Computed values

- rhombohedral PbPtF<sub>6</sub> in R-3m, rhombohedral: DFT-r2SCAN (remark: doubtful) formation enthalpy -1.98 eV atom⁻¹
- orthorhombic V<sub>2</sub>RuPt in Cmmm, orthorhombic: RPA@r2SCAN formation enthalpy -0.45 eV atom⁻¹
- cubic Cs<sub>2</sub>PdF<sub>6</sub> in Fm-3m, cubic: DFT-PBEsol formation enthalpy -2.17 eV atom⁻¹
- Cu2ZnGeS2Te2 in C2: DFT-r2SCAN formation enthalpy -0.37 eV atom⁻¹